Calculated properties

HSE06+BSE gives Li2TaBiO6 (R3) a median energy of the optical transitions of 6.101 eV.

r2SCAN predicts that monoclinic FrK$_{2}$AgAu$_{2}$Bi$_{2}$ (C2/m, monoclinic) has a median energy of the optical transitions of 2.783 eV.

HSE06+BSE gives Pb2ZnF6 (I4/mmm) a median energy of the optical transitions of 8.128 eV.

mBJ predicts that zincblende MgSe (F-43m, cubic) (biaxial ε$_{∥}$ = -3%, (001) plane) has a median energy of the optical transitions of 7.391 eV.

PBEsol predicts that Bi2S3 (P21/m) (on the lattice of Bi2Se3) has a median energy of the optical transitions of 3.172 eV.

GAM predicts that monoclinic LiSeAsS (Cm, monoclinic) (biaxial ε$_{∥}$ = +1%, (100) plane) has a median energy of the optical transitions of 1.713 eV.

r2SCAN gives monoclinic Ca$_{2}$ZnO$_{2}$I$_{2}$ (C2/m, monoclinic) a median energy of the optical transitions of 7.182 eV.

r2SCAN gives Cd3SnSi2O8 (C2/m) a median energy of the optical transitions of 7.297 eV.

WC gives β-AgBiSe$_{2}$ (at a pressure of 6 GPa) a median energy of the optical transitions of 2.197 eV.

AK13 predicts that orthorhombic Cu$_{2}$InAlSe$_{4}$ (Aem2, orthorhombic) has a median energy of the optical transitions of 4.484 eV.

GW (G0W0@r²SCAN) predicts that rhombohedral Mn$_{3}$MoO$_{6}$ (R-3, rhombohedral) has a median energy of the optical transitions of 1.496 eV.

PBEsol predicts that trigonal BaHfN$_{2}$O$_{8}$ (P-3m1, trigonal) has a median energy of the optical transitions of 9.175 eV.

r2SCAN gives RbAgC2 (P42/mmc) (on the lattice of CsAgC2) a median energy of the optical transitions of 6.190 eV.

r2SCAN predicts that CdSnO3 (R-3c) (+1% biaxial strain in the (0001) plane) has a median energy of the optical transitions of 8.400 eV, an energy relative to the unstrained cell of 2.661 meV/atom and a mean in-plane stress, positive in tension of 3.642 GPa.

PBEsol predicts that calcite-type GaBO$_{3}$ has a median energy of the optical transitions of 10.88 eV.

r²SCAN+rVV10 gives beta-PbO a median energy of the optical transitions of 5.285 eV.